Simulation summary

| formula | case | theory | remark | result |
|---|---|---|---|---|
| H-covered Si(111) with one adatom bound to each topmost Si | etch step (*Si)SiHCl2 → *SiCl + SiHCl(g) (SiHCl leaving), 1.15 nm² cell | r2SCAN+rVV10 | this method missed its lab check on desorption | reaction energy (to the separated products) 2.56 eV |
| C2H6* → 2 CH3* on the Si-terminated (112) surface of tetragonal WSi2 | - | rev-vdW-DF2 | not checked against measurements | reaction energy (each species adsorbed separately) -1.35 eV |
| amorphous HfO2 surface bearing 6.7 OH groups per nm² | reaction O-H* + HfCp2Me2 → O-Hf(C5H5)Me2* + CpH (HfCp2Me2 = bis(cyclopentadienyl)dimethylhafnium) at a full inhibitor layer of aniline (bound by aniline + OH* → C6H6N* + H2O; 4.2 per nm²), less one molecule per cell,, 1.19 nm² cell | rev-vdW-DF2//r2SCAN+rVV10 | not checked against measurements; a surface atom is drawn up, over an unknown barrier; one patch of a glass that a learned potential made | reaction energy (from the separated reactants to the adsorbed products) 1.04 eV; reaction energy (from the separated reactants to the separated products) 0.89 eV |
| amorphous Si3N4 with 4.3 NH2 and 4.3 NH per nm² | reaction BuNH2 → C4H10N* + H* (by N-H scission, opening one of the surface's Si-N bonds; BuNH2 = butylamine), 1.16 nm² cell | optB88-vdW//r2SCAN+rVV10 | not checked against measurements; its edge-sharing tetrahedra may be unusually reactive; one patch of a glass that a learned potential made; the slab has a lower form | reaction energy (from the separated reactants to the adsorbed products) -0.75 eV |
| surface reaction Co(CO)3(NO)(a) → Co(CO)3(a) + NO(a) on Si-terminated CoSi2(111) with O preadsorbed at 2.7 atoms nm⁻² | 1.12 nm² cell | rev-vdW-DF2 | this method puts whole depositions too far uphill; the surface itself rearranges | reaction energy (each species adsorbed separately) -1.99 eV |
| reaction MoCp(CO)* → Mo(Cp)* + CO* on Mo(110) | - | rev-vdW-DF2 | this method puts whole depositions too far uphill; close to its periodic image, so may depend on the cell's size | reaction energy (each species adsorbed separately) 0.57 eV |
| amorphous Ta2O5 surface bearing 4.7 OH groups per nm² | reaction C4H12NOSi* + H2O → C4H13NOSi + OH* at a full inhibitor layer of bis(dimethylamino)dimethylsilane (bound by SiMe2(NMe2)2 + H* → SiC4H12N* + C2H7N; 3.1 per nm²), 1.27 nm² cell | HSE06-D3(BJ)//r2SCAN+rVV10 | r2SCAN+rVV10 missed its lab check on layers' densities and losses; one patch of a glass that a learned potential made; the slab has a lower form | reaction energy (from the separated reactants to the adsorbed products) 0.61 eV; reaction energy (from the separated reactants to the separated products) 1.37 eV; desorption energy of the gaseous product 0.76 eV |
| amorphous phase of CaMgSi2O6 | reaction Si-O + H2O → Si-OH + H-O of one molecule with one Si-O bond, at one 1.68 Å bond picked as typical, with the attacked Si bonded to 4 O, and the leaving O to 2 Si and 1 Ca at angles of 89° and 124° to the bond | PBE0-D3(BJ) on r2SCAN+rVV10 geometries | the same calculation in r2SCAN+rVV10 missed its lab check on reaction energies; a learned potential made the glass; other bonds change too; the search is unsure in glasses with a metal; includes a lasting rearrangement of the glass | reaction energy (from the free gas and the empty glass, negative if favourable) 0.50 eV |
| the reaction Mo(CH3NCH2)(N(CH3)2)3* → Mo(N(CH3)2)3* + CH3NCH2* on Si-terminated hexagonal MoSi2(10-11) | - | optB88-vdW//rev-vdW-DF2 | this method puts whole depositions too far uphill | reaction energy (each species adsorbed separately) -1.14 eV |
| reaction AlH(N(CH3)3)* → AlH* + N(CH3)3* on Al-terminated θ-CuAl2(001) | - | RPBE//rev-vdW-DF2 | this method puts whole depositions too far uphill | reaction energy (each species adsorbed separately) 0.17 eV |
| Cl-transfer step from adsorbed Al(CH3)3Cl to the Ru(0001) surface, Al(CH3)3Cl* → Al(CH3)3* + Cl* | - | optB88-vdW//rev-vdW-DF2 | this method puts whole depositions too far uphill; a bond is so stretched that an adsorbate may be little more than its pieces | reaction energy (each species adsorbed separately) 0.25 eV |
| hydrogenated amorphous silicon carbonitride (a-SiCN:H, 39 at.% H, Si36N22C28H54 cell) | reaction Si-CH3 + CH3OH → Si-OCH3 + CH4 of one molecule with one Si-CH3 bond, at one 1.86 Å bond picked for a low product, with the attacked Si bonded to 1 H, 2 N and 1 C, and the leaving C to 3 H and 1 Si at angles of 105°, 107° and 120° to the bond | r2SCAN+rVV10 | this method missed its lab check on reaction energies; the glass is a bond-switching model | reaction energy (from the free gas and the empty glass, with the by-product removed to the gas, negative if favourable) -1.56 eV |
| pristine TiN(100) | reaction Et2S → C2H5S* + C2H5* (Et2S = diethyl sulfide), 1.16 nm² cell | optB88-vdW//r2SCAN+rVV10 | not checked against measurements | reaction energy (from the separated reactants to the adsorbed products, with the surface annealed) -1.50 eV |
| Si3H8(ads) → SiH3SiHSiH3(ads) + H(ads) on CoSi(100) with mixed Co/Si termination | - | optB88-vdW//rev-vdW-DF2 | not checked against measurements; an adsorbate has partly split | reaction energy (each species adsorbed separately) -0.30 eV |
| otherwise H-terminated 1 ML Ge on Si(001)-(2×1) | reaction PHC(CH3)3* → PH2* + CH2C(CH3)2(g) (β-hydride elimination; the group's β H atom goes to the P atom that bore the alkyl) at the two atoms of one dimer (Ge-PHC(CH3)3 and Ge-H), 2.36 nm² cell | ωB97M-V//r2SCAN+rVV10 | not checked against measurements | reaction energy (to the separated products) 1.20 eV; reaction energy (to the adsorbed products, before desorption) 0.96 eV; desorption energy of the gaseous product 0.24 eV |
| the reaction BH2Cl* → BH2* + Cl* on Co(0001) | - | optB88-vdW//rev-vdW-DF2 | not checked against measurements | reaction energy (each species adsorbed separately) -0.29 eV |
| SiF3* → SiF2* + F* on the Ni/Si-terminated NiSi(010) surface (lattice parameters b < a < c) | - | rev-vdW-DF2 | not checked against measurements | reaction energy (each species adsorbed separately) -0.31 eV |
| the reaction Rh(acac)3* → Rh(acac)2* + acac* on Rh(111) | acac: acetylacetonate | rev-vdW-DF2 | this method puts whole depositions too far uphill | reaction energy (each species adsorbed separately) -1.30 eV |
| Nb(110) with 0.8×10¹⁴ cm⁻² F adsorbed on the terrace | etch step *NbF2 + *F → NbF3(g) (the Nb is an adatom, and takes F from the terrace), 1.23 nm² cell | r2SCAN+rVV10 | not checked against measurements; the open-shell product is less sure | reaction energy (to the separated products) 4.57 eV; desorption energy of the gaseous product 3.94 eV |
| Ge(100)-(2×1) with H-Ge-Ge-H surface dimers (one H per dimer atom) | reaction SnCl4 → SnCl3* + Cl*, 1.28 nm² cell | HSE06-D3(BJ)//r2SCAN+rVV10 | not checked against measurements | reaction energy (from the separated reactants to the adsorbed products) -1.04 eV |
| Ir(CH2CHCH2)2* + O* → Ir(CH2CHCH2)* + CH2CH(CH2)O* step on the (111) surface of Ir | - | optB88-vdW//rev-vdW-DF2 | this method puts whole depositions too far uphill | reaction energy (each species adsorbed separately) 0.21 eV |
| Al(N(CH3)2)3F* → Al(N(CH3)2)3* + F* on the Al-terminated γ-TiAl(110) surface | - | RPBE//rev-vdW-DF2 | this method puts whole depositions too far uphill | reaction energy (each species adsorbed separately) 0.13 eV |
| reaction TiCpCl* → Ti(Cp)* + Cl* on Si-terminated C54-TiSi2(111) | - | optB88-vdW//rev-vdW-DF2 | this method puts whole depositions too far uphill | reaction energy (each species adsorbed separately) -0.12 eV |
| reaction CH4* → CH3* + H* on Al/Ni-terminated NiAl(110) precovered with 5.3 CH3 per nm² | 0.94 nm² cell | r2SCAN+rVV10//rev-vdW-DF2 | not checked against measurements | reaction energy (each species adsorbed separately) 0.29 eV |
| reaction HCl* + O* → OH* + Cl* on Mo/N-terminated β-Mo2N(001) | - | optB88-vdW//rev-vdW-DF2 | not checked against measurements | reaction energy (each species adsorbed separately) -1.63 eV |
| amorphous phase of La2Si2O7 | reaction La-O + HF → La-F + H-O of one molecule with one La-O bond, at one 2.36 Å bond picked for a low transition state and for a low product, with the attacked La bonded to 7 O, and the leaving O to 3 La at angles of 109° and 110° to the bond | PBE0-D3(BJ) on r2SCAN+rVV10 geometries | the same calculation in r2SCAN+rVV10 missed its lab check on reaction energies; a learned potential made the glass; other bonds change too; the search is unsure in glasses with a metal; the molecule falls apart with no barrier; the attacked bond doesn't fully break | reaction energy (from the free gas and the empty glass, negative if favourable) -2.46 eV |
| Rh(PF3)2* → Rh(PF3)* + PF3* over the Si-terminated (011) facet of RhSi (MnP-type structure, b < a < c) | - | RPBE//rev-vdW-DF2 | this method puts whole depositions too far uphill | reaction energy (each species adsorbed separately) 0.50 eV |
| bond scission of adsorbed Ta(CH3)Cl4 that gives TaCl4* and CH3* on the Al-terminated (110) surface of Al3Ta | - | r2SCAN+rVV10//rev-vdW-DF2 | this method puts whole depositions too far uphill; the program warned about an electronic state | reaction energy (each species adsorbed separately) -0.71 eV |
| amorphous Al2O3 surface bearing 7.2 OH groups per nm² | reaction [C4H9O3P]H* + MoO2Cl2 → [C4H9O3P]MoOCl2(OH)* at a full inhibitor layer of butylphosphonic acid (bound by BuPO3H2 + OH* → PC4H10O3* + H2O; 5.4 per nm²), 1.11 nm² cell | optB88-vdW//r2SCAN+rVV10 | not checked against measurements; one patch of a glass that a learned potential made; the reference layer relaxed to a lower form; the slab has a lower form | reaction energy (from the separated reactants to the adsorbed products) -0.14 eV |
| the reaction CH2NH2* → CH2* + NH2* on Si-terminated NiSi2(111) | - | r2SCAN+rVV10//rev-vdW-DF2 | not checked against measurements | reaction energy (each species adsorbed separately) -0.34 eV |
| SiBrN(CH3)2(ads) → SiN(CH3)2(ads) + Br(ads) on TiSi(210) (Si termination, b < c < a setting) | - | rev-vdW-DF2 | not checked against measurements | reaction energy (each species adsorbed separately) -0.03 eV |
| amorphous SiO2 surface bearing 4.1 OH groups per nm² | reaction O-H* + Hf(NMe2)4 → O-Hf(NMe2)3* + HNMe2 (Hf(NMe2)4 = tetrakis(dimethylamido)hafnium) at a full inhibitor layer of acetic acid (bound by AcOH + OH* → C2H3O2* + H2O; 3.4 per nm²), less one molecule per cell,, 1.45 nm² cell | optB88-vdW//r2SCAN+rVV10 | not checked against measurements; one patch of a glass that a learned potential made; the slab has a lower form | reaction energy (from the separated reactants to the adsorbed products) -2.63 eV; reaction energy (from the separated reactants to the separated products) -1.59 eV |